Computed values

compound, case, theory, C-N distance (forming bond) [Å], forming-bond C-N Mayer BO
transition state for NH3 + Si(OCH3)(OSiH3)3 → Si(OH)(OSiH3)3 + CH3NH2 in the gas phase, singlet path; second reactant: a molecular model of a methoxy group; surface modeled: silica, ωB97X-D3(BJ), 2.09, 0.40